One impact of a neutral 25 eV Ar atom on GaN(0001), with three Cl for every four top Ga atoms (incident along the normal, aimed at a point 0.1 Å from the middle of the widest gap between the top atoms, on a line that passes 0.89 Å from Ga 0.1 Å below the top and 0.96 Å from N 0.7 Å below the top, slab at 0 K) was studied in r²SCAN molecular dynamics (remark: one trajectory, not a mean), where its peak recoil kinetic energy of any single Cl atom in the slab equals 1.49 eV.